Q: What does PBE0 give for Al$_{2}$Se$_{3}$ in Pna2$_{1}$, #33?
A: The calculated min. direct gap is 2.540 eV.
In experiments on Al2Se3 (wurtzite, P63mc), the band gap is 3.1 eV (298 K).

Task: estimate the PET-MAD-S 1.6 (machine-learned potential) result for PdGaF6 in P-1.
Answer: incompressibility 42 GPa

Task: estimate the HSE06 result for Zr$_{4}$TiC$_{2}$Se in P-6m2, #187.
Answer: calculated VBM–CBM gap 0.00 eV

Q: What does SCAN+rVV10 give for Ba$_{2}$Cr$_{4}$As$_{4}$N in Pmmm, #47 (collinear AFM, moments changing sign from one (100) plane to the next)?
A: The electronic density of states near the Fermi level (within about 0.4 eV) is 0.280 states/eV per atom, the spin polarization near E$_{F}$ is -42.33 % and the maximum local spin moment is 3.474 μB.

Task: estimate the MGGAC result for TaMnIr$_{2}$ in Pmmm, #47 (under an applied pressure of 8 GPa) (remark: not the ground state).
Answer: electronic density of states near the Fermi level (within about 0.4 eV) 0.635 states/eV per atom and maximum local spin moment 3.048 μB

Task: estimate the PBEsol result for Hf$_{4}$Co in Ibam, #72.
Answer: electronic density of states near the Fermi level (within about 0.2 eV) 1.139 states/eV per atom

Q: What does HSE06 give for Ag$_{2}$SbOF$_{5}$ in Imm2, #44?
A: The average electron effective mass is 0.56 m0.

Q: What does rev-vdW-DF2 give for PbSnTe$_{2}$ in P-1, #2?
A: The average electron effective mass is 0.18 m0.